formula; symmetry; system; theory; result
Ga1 Ni2 Y2; #71; under biaxial strain of +1.5% in the (001) plane, other dimensions fixed; HSE06; "density of states within about 0.2 eV of the Fermi level 0.458 states/eV per atom; energy relative to the unstrained cell 5.770 meV/atom; mean in-plane stress, positive in tension 3.224 GPa"
Cr5 Ta3; #123; -; HISS+SOC; density of states within about 0.2 eV of the Fermi level 0.397 states/eV per atom
Ca2 Cu1 Si1; #38; using the Ca₂IrSi cell parameters; LDA+SOC; "density of states within about 0.2 eV of the Fermi level 0.682 states/eV per atom; mean Fermi velocity 3.441 10⁵ m/s"
CuZr2; C2/m; at 2.5 GPa; HSE06; density of states within about 0.2 eV of the Fermi level 0.693 states/eV per atom
Ga2 La1 Pd2 Y1; #164; using the LaScPd₂Ga₂ cell parameters; PBEsol; "density of states within about 0.2 eV of the Fermi level 0.623 states/eV per atom; Drude plasma energy (mean over directions) 4.179 eV; Drude plasma energy (in the basal plane) 4.201 eV; Drude plasma energy (along c) 4.133 eV; resistivity times mean free path, ρλ (mean over directions) 14.23 10⁻¹⁶ Ω m²; resistivity times mean free path, ρλ (in the basal plane) 14.61 10⁻¹⁶ Ω m²"
Al1 Nb6 W1; #65; -; LDA (VWN); density of states within about 0.2 eV of the Fermi level 0.794 states/eV per atom
Ge1 Lu2 Rh3; #166; -; WC; density of states within about 0.2 eV of the Fermi level 0.565 states/eV per atom
MgSn5; P-62m; +2.25% uniaxial strain along [0001]; optB88-vdW; "density of states within about 0.2 eV of the Fermi level 0.535 states/eV per atom; uniaxial stress, positive in tension 0.995 GPa"